DFT results

Within RPBE on rescaled r2SCAN geometries, (110) cleavage with H occupying interstitial sites on the fracture plane in Cu [Fm-3m] (2.77 H atoms/nm² (1 per 4 primitive surface cells), charge-neutral supercell, cleaved between atomic layers 1.26 Å apart) (remark: not checked against measurements) is found to have an ideal work of separation to form two relaxed surfaces of 2.40 J/m².
Cleavage along a (111) plane doped with In at Al sites in Al [Fm-3m] (3.63 In atoms/nm² (1 per 4 primitive surface cells), charge-neutral supercell, cleaved between atomic layers 2.30 Å apart) was studied in PBEsol on rescaled r2SCAN geometries (remark: not checked against measurements), where its ideal work of separation to form two relaxed surfaces equals 1.518 J/m².